Formula & Symmetry & Case & Functional & Nearest-neighbour Ti–P distance, charge state +1 [Å] & off-center displacement of Ti (charge state +1) [Å] & Nearest-neighbour Ti–P distance, charge state 0 [Å] & off-center displacement of Ti (charge state 0) [Å] & Nearest-neighbour Ti–P distance, charge state -1 [Å] & off-center displacement of Ti (charge state -1) [Å] \\
\hline
InAl$_{3}$P$_{4}$ & P-43m & Ti dopant on an Al site, chemically ordered alloy & DFT (r2SCAN) & 2.41 & 0.01 & 2.45 & 0.01 & 2.48 & 0.00 \\